Computed values

4-atom Sb nanocluster on the clean (10-10) face of wurtzite-type ZnO, lowest form found, unreacted with the surface | rev-vdW-DF2 (remark: the same calculation in r2SCAN+rVV10 missed its lab check; the flat form isn't level) | Eb/n relative to isolated adatoms (positive = attractive): 0.96 eV | adatom detachment energy (one atom, final state an isolated adatom): 1.34 eV | average binding energy per atom of the supported cluster, free-atom reference (positive = bound): 2.88 eV | fragmentation energy, N → 2 + 2 atoms, both fragments adsorbed: 0.56 eV
Zn_2 cluster on the clean TiN(100) surface, lowest form found, unreacted with the surface | r²SCAN+rVV10 (remark: this method missed its lab check) | Eb/n relative to isolated adatoms (positive = attractive): 0.21 eV | adatom detachment energy (one atom, final state an isolated adatom): 0.43 eV | formation energy per atom with respect to bulk metal: 1.06 eV | average binding energy per atom of the supported cluster, free-atom reference (positive = bound): 0.63 eV